We ran rev-vdW-DF2//r²SCAN+rVV10 on the reaction N-HfCl3* + N2H4 → N-HfCl2(NHNH2)* + HCl (co-reactant's ligand exchange; following N-H* + HfCl4 → N-HfCl3* + HCl; the grafted Hf is bonded to one N and three NH2 of the surface) on β-Si3N4(0001) surface with 6.0 NH2/nm² and 6.0 NH/nm² (cell cross-section 1.50 nm² parallel to the surface) (remark: r2SCAN+rVV10 missed its lab check on barriers; a higher saddle may lie on the way) and found that its activation barrier (largest rise from a minimum to a saddle) is 1.12 eV. When the reaction O-H* + O-Zn(OH)* → (O)2Zn* + H2O (condensation; following O-H* + ZnMe2 → O-ZnMe* + CH4 and then O-ZnMe* + H2O → O-Zn(OH)* + CH4; the grafted Zn is bonded to one O and two OH of the surface) on α-Al2O3(0001) hydroxylated to 15.3 bridging OH/nm² (calculated in a cell of 1.37 square nanometers) is calculated with RPBE//r²SCAN+rVV10 (remark: not checked against measurements), the activation barrier is 1.21 eV and the reverse barrier (from the adsorbed products) is 0.11 eV. We ran rev-vdW-DF2//r²SCAN+rVV10 on the etch step (*Ge)(*GeH)2GeF + HF(g) + NH3(g) → (*GeH)2GeF2 + *GeH + NH3(g) (HF breaking the Ge-Ge back bond, with NH3 as the proton's relay) on Ge(110) with a single hydrogen atom chemisorbed on each first-layer germanium atom (computational cell spanning 1.36 nm² in the surface plane) (remark: r2SCAN+rVV10 missed its lab check on barriers; a higher saddle may lie on the way; a lower path may exist; the saddle covers only a later part of the step) and found that its activation barrier (from the adsorbed state) is 1.58 eV and its transition-state energy (relative to the separated reactants) is 0.54 eV. When the reaction O-SiH(NMe2)(OH)* + H2O → O-SiH(OH)2* + HNMe2 (co-reactant's ligand exchange; following O-H* + SiH(NMe2)3 → O-SiH(NMe2)2* + HNMe2 and then O-SiH(NMe2)2* + H2O → O-SiH(NMe2)(OH)* + HNMe2; the grafted Si is bonded to one O of the surface) on SiO2(101) (α-cristobalite, 4.9 single silanols/nm²) (calculated in a cell of 1.63 square nanometers) is calculated with HSE06-D3(BJ)//r²SCAN+rVV10 with a CCSD(T) cluster correction (remark: r2SCAN+rVV10 missed its lab check on barriers; a higher saddle may lie on the way), the activation barrier (from the adsorbed state) is 0.90 eV and the transition-state energy (relative to the separated reactants) is 0.06 eV. When the ligand transfer F* + BI3 → I* + BFI2, which hands I to a top Zn atom (originally bonded to 4 F and 1 O) on fluorinated wurtzite ZnO(10-10), with 11.9 F per nm² (1.34 nm² cell) is calculated with RPBE//r²SCAN+rVV10 (remark: r2SCAN+rVV10 missed its lab check on barriers; a higher saddle may lie on the way; the surface is metastable, as it has a lower form), the activation barrier (from the adsorbed state) is 0.21 eV, the transition-state energy (relative to the separated reactants) is 0.44 eV and the reverse barrier (from the adsorbed products) is 0.32 eV. We ran ωB97M-V//r²SCAN+rVV10 on the reaction NH3(g) + CH3* → NH2* + CH4(g) (exchange with a surface group; the molecule's H atom bonds to the surface group's C atom, and the rest of the molecule stays on the surface) at a surface Ga atom on otherwise H-terminated GaN(0001) under +3.0% in-plane strain (0.75 ML H coverage, H on an adjacent Ga, 1.11 nm² surface cell) (remark: not checked against measurements) and found that its activation barrier (from the adsorbed state) is 1.68 eV, its transition-state energy (relative to the separated reactants) is -0.25 eV and its reverse barrier (from the adsorbed products) is 0.42 eV. We ran rev-vdW-DF2//r²SCAN+rVV10 on the reaction C(CH3)3* → H* + CH2C(CH3)2(g) (β-hydride elimination; the group's β H atom goes to a surface Sb atom that is bonded to its site) at two bonded surface atoms (Al-C(CH3)3 and bare Sb) on AlSb (110) surface, otherwise clean (cell cross-section 1.61 nm² parallel to the surface) (remark: not checked against measurements; a lower path may exist) and found that its activation barrier is 1.79 eV and its reverse barrier (from the adsorbed products) is 0.48 eV. We ran RPBE//r²SCAN+rVV10 on the reaction Ti(NMe2)4 → Ti(NMe2)3* + NMe2* (dissociative adsorption) on bare Cu(110) (1.08 nm² cell) (remark: r2SCAN+rVV10 missed its lab check on barriers; a structure isn't fully relaxed; crowded by its periodic images) and found that its activation barrier (from the adsorbed state) is 0.75 eV, its transition-state energy (relative to the separated reactants) is 2.10 eV, its reverse barrier is 0.50 eV and its overall barrier (largest rise from any state to a later one) is 2.10 eV. When the reaction Al(CH3)2* → AlCH3* + CH3* (decomposition of an adsorbed fragment; the group's CH3 moves to a surface Ga atom that is bonded to its site, and its Al atom bonds to a surface P atom that is two bonds from its site) at two bonded surface atoms (Ga-CH3 and P-Al(CH3)2) on (110) surface of GaP, otherwise clean (calculated in a cell of 1.25 square nanometers) is calculated with RPBE//r²SCAN+rVV10 (remark: r2SCAN+rVV10 missed its lab check on barriers; the surface rearranged as it relaxed), the activation barrier (from the start of the path) is 0.45 eV and the reverse barrier is 0.05 eV. When the etch step *LaBr2 + HBr(g) → *LaBr2-Br + H (on 1 O), where Br is shared with La (HBr splitting its H-Br bond; once the site has reacted with 2 HBr) on hexagonal La2O3, clean (0001) surface (computational cell spanning 1.20 nm² in the surface plane) is calculated with RPBE//r²SCAN+rVV10 (remark: not checked against measurements; a barrierless path may exist; a lower path may exist; the saddle may be that of another motion), the activation barrier (from the adsorbed state) is 0.02 eV, the transition-state energy (relative to the separated reactants) is 0.05 eV and the reverse barrier is 1.44 eV. When the etch step NF3(g) → F (on 1 C) + NF2 (near the surface, with no covalent bond to it) (NF3 breaking its N-F bond) on bare diamond(100), with symmetric dimers (2×1) (1.01 nm² cell) is calculated with r²SCAN+rVV10 (remark: not checked against measurements; r2SCAN+rVV10's magnetism here may be an artefact), the activation barrier (from the adsorbed state) is 0.32 eV, the transition-state energy (relative to the separated reactants) is 0.12 eV and the overall barrier (largest rise from any state to a later one) is 0.32 eV. We ran rev-vdW-DF2//r²SCAN+rVV10 on the etch step SF4(g) → 2 F (each on 1 In) + SF2 (on 1 As) (SF4 breaking its S-F bond) on bare InAs(110) (1.57 nm² cell) (remark: not checked against measurements; the saddle may be that of another motion) and found that its activation barrier (from the start of the path) is 0.07 eV, its transition-state energy (relative to the separated reactants) is -0.58 eV and its reverse barrier is 0.86 eV. We ran rev-vdW-DF2//r²SCAN+rVV10 on the reaction Br* + H* → HBr(g) (recombinative desorption) at the two atoms of one dimer (Ge-Br and Sn-H) on Ge(001)-(2×1):H surface, apart from the reacting sites (cell cross-section 2.56 nm² parallel to the surface) (remark: r2SCAN+rVV10 missed its lab check on barriers; no saddle was found) and found that its activation barrier is 1.52 eV. When the etch step (*GeH)(*Si)2Si(OH) + H2O(g) + H2O(g) → (*Si)2Si(OH)2 + *GeH2 + H2O(g) (H2O breaking the Si-Ge dimer bond, with a second H2O as the proton's relay) on H-covered Si0.5Ge0.5(100) surface (2×1, 1 H on each dimer atom) (attack on the 2.47 Å bond of Si, initial distances to O, Si, Si and Ge of 1.66, 2.35, 2.36 and 2.47 Å respectively, 1.22 nm² slab cell) is calculated with RPBE//r²SCAN+rVV10 (remark: r2SCAN+rVV10 missed its lab check on barriers; one random arrangement of the alloy; the saddle may be that of another motion), the activation barrier (from the adsorbed state) is 1.40 eV, the transition-state energy (relative to the separated reactants) is 1.04 eV and the reverse barrier (from the adsorbed products) is 1.35 eV. When the reaction O-Ti(NMe2)3* + O3 → O-Ti(NMe2)2(NMeCH2-OOOH)* (oxidant's insertion; following O-H* + Ti(NMe2)4 → O-Ti(NMe2)3* + HNMe2; the grafted Ti is bonded to one O of the surface) on hydroxylated anatase TiO2(001) with 4.7 terminal OH/nm² (cell cross-section 1.28 nm² parallel to the surface) is calculated with r²SCAN+rVV10 (remark: not checked against measurements; an electron probably moves on adsorption; one determinant describes ozone poorly; the starting surface has a lower form; the surface has already gained unpaired spins), the activation barrier (from the adsorbed state) is 0.54 eV and the overall barrier (largest rise from any state to a later one) is 0.54 eV. We ran RPBE//r²SCAN+rVV10 on the reaction Ga(C2H5)3(g) → Ga(C2H5)2* + C2H5* (dissociative adsorption; Ga(C2H5)2 goes to the P atom and C2H5 to the In atom) at two bonded surface atoms (bare In and bare P) on (111)A-oriented InP with a clean 2×2 surface (cell cross-section 1.80 nm² parallel to the surface) (remark: r2SCAN+rVV10 missed its lab check on barriers) and found that its activation barrier (from the adsorbed state) is 0.18 eV, its transition-state energy (relative to the separated reactants) is 0.57 eV, its reverse barrier is 0.65 eV and its overall barrier (largest rise from any state to a later one) is 0.57 eV. When the reaction H2(g) → H* + H* (dissociative adsorption) at the two atoms of one dimer (bare As and bare As) on clean AlAs(001) with the c(4×4)β reconstruction (for the centre dimer of a block in a cell of 1.28 nm²) is calculated with RPBE//r²SCAN+rVV10 (remark: r2SCAN+rVV10 missed its lab check on barriers), the activation barrier (from the adsorbed state) is 2.20 eV and the transition-state energy (relative to the separated reactants) is 2.23 eV. We ran rev-vdW-DF2//r²SCAN+rVV10 on the etch step (*Si)3CH + Br(g) → (*Si)3C• + HBr(g) (Br• taking H) on (000-1) face of 4H-SiC with a monolayer of H, one on each top C atom (simulation cell with a 0.98 nm² cross-section parallel to the surface) (remark: r2SCAN+rVV10 missed its lab check on barriers; no saddle was found; on the hexagonally stacked one of this polytype's two terraces; semilocal DFT tends to lower or remove radicals' barriers; the gas has taken charge in one state, which semilocal DFT tends to put too low) and found that its activation barrier (from the adsorbed state) is 1.48 eV. We ran rev-vdW-DF2//r²SCAN+rVV10 on the reaction Ga(CH3)2* → GaCH3* + CH3* (decomposition of an adsorbed fragment; the group's CH3 moves to a surface In atom that is three or more bonds from its site, and its Ga atom bonds to a surface N atom that is two bonds from its site) at two bonded surface atoms (In-H and N-Ga(CH3)2) on InN (10-10) surface, otherwise clean (cell cross-section 1.61 nm² parallel to the surface) (remark: r2SCAN+rVV10 missed its lab check on barriers) and found that its activation barrier is 0.46 eV and its reverse barrier is 0.54 eV. We ran r²SCAN+rVV10 on the reaction PHC(CH3)3* → PH* + H* + CH2C(CH3)2(g) (β-hydride elimination; the group's β H atom goes to a surface As atom that is three or more bonds from its site) at two bonded surface atoms (Ga-PHC(CH3)3 and As-H) on otherwise clean GaAs(110) (1.35 nm² cell) (remark: not checked against measurements; a higher saddle may lie on the way) and found that its activation barrier is 2.54 eV and its reverse barrier (from an intermediate) is 1.28 eV. We ran r²SCAN+rVV10 on the reaction Ge-Se + HF → Ge-F + H-Se of one molecule with one Ge-Se bond in GeSe2 (amorphous) (reaction at the bond whose TS lies lowest of those examined) (remark: barely checked against measurements; a learned potential made the glass; probably about 0.2 eV too low, to judge by coupled cluster on molecules) and found that its activation barrier (from the molecule's lowest state beside the bond) is 0.50 eV. We ran PBE0-D3(BJ) on r²SCAN+rVV10 geometries on the reaction Ge-O + CH3OH → Ge-OCH3 + H-O of one molecule with one Ge-O bond in amorphous GeO2 (at the bond with the lowest transition state found) (remark: barely checked against measurements; a learned potential made the glass; probably about 0.2 eV too low, to judge by coupled cluster on molecules; the attacked bond doesn't fully break) and found that its activation barrier (from the molecule's lowest state beside the bond) is 0.54 eV. When the reaction Cl(g) + H* → HCl(g) (abstraction by a radical) at a surface Si atom on (111)-oriented Si surface capped with H atoms (calculated in a cell of 1.15 square nanometers) is calculated with rev-vdW-DF2//r²SCAN+rVV10 (remark: r2SCAN+rVV10 missed its lab check on barriers; a lower path may exist; a state is metallic, and so sensitive to the k-mesh; other bonds change too; the surface has already gained unpaired spins), the activation barrier (from the adsorbed state) is 0.61 eV. We ran RPBE//r²SCAN+rVV10 on the reaction O-H* + Ta(NMe2)5 → O-Ta(NMe2)4* + HNMe2 (first ligand exchange) on hydroxylated β-Ga2O3(010) surface (5.8 terminal OH nm⁻², 5.8 bridging OH nm⁻²) (cell cross-section 1.37 nm² parallel to the surface) (remark: r2SCAN+rVV10 missed its lab check on barriers) and found that its activation barrier (from the adsorbed state) is 0.81 eV and its transition-state energy (relative to the separated reactants) is 1.86 eV. We ran HSE06-D3(BJ)//r²SCAN+rVV10 on the reaction Br* + H* → HBr(g) (recombinative desorption) at two neighbouring top atoms (Si-Br and Si-H) on otherwise H-terminated Si(111) (calculated in a cell of 1.15 square nanometers) (remark: r2SCAN+rVV10 missed its lab check on barriers; its electronic state is in doubt; the products lie above the transition state; the saddle covers only part of the step) and found that its activation barrier is 3.09 eV. We ran r²SCAN+rVV10 on the reaction TiCl3* → TiCl2* + Cl* (further dissociation; following TiCl4 → TiCl3* + Cl*; the grafted Ti is bonded to two O of the surface) on bare HfO2(-111) slab of the monoclinic polymorph (cell cross-section 1.31 nm² parallel to the surface) (remark: not checked against measurements) and found that its activation barrier is 0.08 eV and its reverse barrier is 0.18 eV. When the reaction Ti-O + NH3 → Ti-NH2 + H-O of one molecule with one Ti-O bond in SrTiO3 (amorphous) (single representative site, bond length 1.83 Å, nearest neighbors 5 O for the attacked Ti and 2 Ti and 2 Sr for the leaving O, whose other bonds lie at 90°, 94° and 129° to the breaking bond) is calculated with PBE0-D3(BJ) on r²SCAN+rVV10 geometries (remark: barely checked against measurements; a learned potential made the glass; other bonds change too; probably about 0.2 eV too low, to judge by coupled cluster on molecules; the search is unsure in glasses with a metal; includes the molecule's move from another atom, where it may react more easily; the attacked bond doesn't fully break), the activation barrier (from the molecule's lowest state beside the bond) is 1.13 eV. When the ligand transfer F* + SiCl3(CH3) → Cl* + SiFCl2(CH3), which hands Cl to a top Al atom (originally bonded to 4 F and 2 O) on a-AlOF (simulation cell with a 1.39 nm² cross-section parallel to the surface) is calculated with RPBE//r²SCAN+rVV10 (remark: r2SCAN+rVV10 missed its lab check on barriers; one site of one small amorphous model; the barrier may be largely the molecule's release from another site; the starting site has a lower form), the activation barrier (from the adsorbed state) is 1.51 eV, the transition-state energy (relative to the separated reactants) is 1.74 eV, the reverse barrier (from the adsorbed products) is 1.63 eV and the overall barrier (largest rise from any state to a later one, desorption included) is 1.74 eV. When the reaction N-H* + Ti(NMe2)4 → N-Ti(NMe2)3* + HNMe2 (first ligand exchange) on AlN(10-10) slab whose top Al atoms each carry one NH2 and whose top N atoms each carry one H (calculated in a cell of 0.93 square nanometers) is calculated with rev-vdW-DF2//r²SCAN+rVV10 (remark: r2SCAN+rVV10 missed its lab check on barriers; other bonds change too), the activation barrier (from the adsorbed state) is 0.60 eV, the transition-state energy (relative to the separated reactants) is -0.16 eV and the reverse barrier (from an intermediate) is 0.28 eV. We ran RPBE//r²SCAN+rVV10 on the etch step *TaOCl + *Cl → TaOCl2(g) (the Ta is an adatom, and takes Cl from the terrace) on Ta(110) with 0.8 Cl per nm² on its terrace (1.23 nm² cell) (remark: not checked against measurements; a higher saddle may lie on the way) and found that its activation barrier is 1.00 eV and its reverse barrier (from the adsorbed products) is 0.11 eV. When the reaction Ge-Se + H2 → Ge-H + H-Se of one molecule with one Ge-Se bond in GeSe (amorphous) (representative scissile bond of 2.52 Å, attacked Ge center 3-fold coordinated by Se, departing Se 2-fold by Ge with a bond angle of 109°) is calculated with PBE0-D3(BJ) on r²SCAN+rVV10 geometries (remark: barely checked against measurements; a learned potential made the glass; probably about 0.2 eV too low, to judge by coupled cluster on molecules; the attacked bond doesn't fully break), the activation barrier (from the molecule's lowest state beside the bond) is 1.48 eV. When the reaction Si-O + NH3 → Si-NH2 + H-O of one molecule with one Si-O bond in HfSiO4 (amorphous) (local environment of one typical 1.59 Å bond: 4 O around the attacked Si, 1 Si and 1 Hf around the departing O, with a 157° bond angle at the latter) is calculated with rev-vdW-DF2 on r²SCAN+rVV10 geometries (remark: barely checked against measurements; a learned potential made the glass; other bonds change too; probably about 0.2 eV too low, to judge by coupled cluster on molecules; the search is unsure in glasses with a metal; includes the molecule's move from another atom, where it may react more easily; the attacked bond doesn't fully break; a higher saddle may lie on the way), the activation barrier (from the molecule's lowest state beside the bond) is 3.06 eV.